| Compound | Case | Functional | Remark | Result |
|---|---|---|---|---|
| Ta-segregated Mo(110)/wz-AlN(000-1) coincidence interface, N-terminated | 1 solute per 0.84 nm², 6:5 surface unit cell match, twist angle 19.5°, AlN strain 1.4% and -0.6% | DFT-r2SCAN | not checked against measurements; an idealized interface, with no sites tried inside the AlN | free-surface segregation energy from a substitutional site in bulk Mo (negative if bound) (solute on the Mo fracture surface) 0.02 eV |
| a-Ga-Zn-O (cation ratio Ga:Zn = 2:1) | Zn atom (bonded to 4 O at 1.88 to 2.02 Å), pristine structure from quench run 1 | DFT-r2SCAN | such values missed their lab check; a learned potential made the glass | quadrupole coupling C_Q of ⁶⁷Zn -21.8 MHz; field-gradient asymmetry η 0.35 |
| B in place of one Cu atom 1.2 Å below the Cu(110) surface | B relaxes off the site | rev-vdW-DF2 | this method missed its lab check on pure metals; a whole plane shifted sideways, so it may depend on the slab's size; reference state: a whole plane shifted sideways, so it may depend on the slab's size | segregation energy (from the like site 3.7 Å deep, negative if this site is favored) -0.41 eV |
| amorphous Si3N4 with 4.3 NH2 and 4.3 NH per nm² | reaction N-H* + Hf(NMe2)4 → N-Hf(NMe2)3* + HNMe2 (Hf(NMe2)4 = tetrakis(dimethylamido)hafnium) at a full inhibitor layer of HCOOH (bound by HCOOH + NH2* → CHO2* + NH3; 4.3 per nm²), less one molecule per cell,, 1.16 nm² cell | r2SCAN+rVV10 | an unconfirmed saddle; one patch of a glass that a learned potential made; the slab has a lower form | Bader charge of the reacting Hf atom at the transition state 2.50 e |